According to GGA-PBEsol, GaCrTeO6 (space group P42nm) (temperature: 300) (remark: without scattering by spins) has a phonon thermal conductivity κph in the best heat-conducting direction at 300 K (Boltzmann transport, PBEsol functional) of 23.54 W/(m K), an average lattice thermal conductivity of the isotopically pure crystal at 300 K (BTE, PBEsol) of 21.69 W/(m K), a lattice thermal conductivity along the a axis at 300 K from the Boltzmann transport equation with the PBEsol functional of 20.02 W/(m K), a κL along b at 300 K (BTE, PBEsol) of 20.02 W/(m K) and a c-axis lattice thermal conductivity at 300 K (BTE, PBEsol) of 23.54 W/(m K). When ScYO3 (cubic sesquioxide, Ia-3) is measured, the thermal conductivity is 4.1 W/(m K) (single crystal, undoped). According to GGA-PBEsol, orthorhombic perovskite ScYO3 (temperature: 300) has a phonon thermal conductivity κph in the best heat-conducting direction at 300 K (Boltzmann transport, PBEsol functional) of 3.05 W/(m K), an average lattice thermal conductivity of the isotopically pure crystal at 300 K (BTE, PBEsol) of 3.04 W/(m K), a PBEsol-BTE ratio of four-phonon to total scattering for heat-transporting modes at T = 300 K of 19.4 %, a MFP above which phonons contribute half of κL at 300 K from the Boltzmann transport equation with PBEsol of 17.7 nm, a lattice thermal conductivity along the a axis at 300 K from the Boltzmann transport equation with the PBEsol functional of 3.04 W/(m K) and a κL along b at 300 K (BTE, PBEsol) of 3.05 W/(m K). At the GGA-PBEsol level, Ca2Sr2Sb2O (space group I4/mmm) (temperature: 300) shows a phonon thermal conductivity κph in the best heat-conducting direction at 300 K (Boltzmann transport, PBEsol functional) of 4.49 W/(m K), an average lattice thermal conductivity of the isotopically pure crystal at 300 K (BTE, PBEsol) of 3.54 W/(m K), a PBEsol-BTE ratio of four-phonon to total scattering for heat-transporting modes at T = 300 K of 18.6 %, a MFP above which phonons contribute half of κL at 300 K from the Boltzmann transport equation with PBEsol of 22.1 nm, a lattice thermal conductivity along the a axis at 300 K from the Boltzmann transport equation with the PBEsol functional of 4.49 W/(m K) and a κL along b at 300 K (BTE, PBEsol) of 4.49 W/(m K). According to GGA-PBEsol, Co2CaO4 (space group Pnma) (temperature: 300) has a phonon thermal conductivity κph in the best heat-conducting direction at 300 K (Boltzmann transport, PBEsol functional) of 39.34 W/(m K), an average lattice thermal conductivity of the isotopically pure crystal at 300 K (BTE, PBEsol) of 23.31 W/(m K), a PBEsol-BTE ratio of four-phonon to total scattering for heat-transporting modes at T = 300 K of 4.5 %, a MFP above which phonons contribute half of κL at 300 K from the Boltzmann transport equation with PBEsol of 46.9 nm, a lattice thermal conductivity along the a axis at 300 K from the Boltzmann transport equation with the PBEsol functional of 14.51 W/(m K) and a κL along b at 300 K (BTE, PBEsol) of 39.34 W/(m K).